Calculated properties

[rev-vdW-DF2] solid C6H12BNO3 (SMILES C1C[N+]23CCO[B-]2(O1)OCC3), molecular crystal, space group Pca21, 4 formula units per primitive cell (remark: this method missed its lab check on differences between like compounds; melting and decomposition are ignored; the molecule's bonding changes as it leaves the crystal; this functional's sublimation energies depend on the pseudopotentials): decimal logarithm of the saturated vapour pressure in Pa at 25 °C = -5.3, decimal logarithm of the saturated vapour pressure in Pa at 150 °C = 0.7, decimal logarithm of the saturated vapour pressure in Pa at 200 °C = 2.2, decimal logarithm of the saturated vapour pressure in Pa at 250 °C = 3.5, temperature at which the vapour pressure of the solid reaches 1 Torr = 469 K
[rev-vdW-DF2] solid Ga(C7H14NOS)3 (C7H14NOS has SMILES CC(C)N(C(=O)[S-])C(C)C), hypothetical P-1 molecular crystal with 2 formula units in the primitive cell, packing taken from the In analog (remark: this method missed its lab check on differences between like compounds; melting and decomposition are ignored; this method overstates metal-organics' vapor pressures, on average over tenfold; the molecule's bonding changes as it leaves the crystal; this functional's sublimation energies depend on the pseudopotentials): decimal logarithm of the saturated vapour pressure in Pa at 25 °C = -10.4, decimal logarithm of the saturated vapour pressure in Pa at 175 °C = -0.1, decimal logarithm of the saturated vapour pressure in Pa at 225 °C = 2.0, decimal logarithm of the saturated vapour pressure in Pa at 275 °C = 3.6, temperature at which the vapour pressure of the solid reaches 1 Torr = 503 K